DFT-PBEsol predicts that the (10-10) surface of Cs5CuAs2 [R-3m] (7.1 Å film) has a computed band gap Eg of 0.00 eV.

HSE12s predicts that the (11-20) GdGa2 surface [P6/mmm] (6.3 Å film) has a computed band gap Eg of 0.00 eV.